DFT results

| compound | functional | formation energy with the atom's chemical potential taken in crystalline Si [eV] | total-energy change for the migration step [eV] |
|---|---|---|---|
| Si migration along the Si⁰-Si²⁺-O path at the Si(110)/SiO2 interface (model D, entry 25, Si-Si bond length 2.35 Å, Si-O-Si bond angle 134°) | PET-MAD (a learned potential) | 2.56 | 0.820 |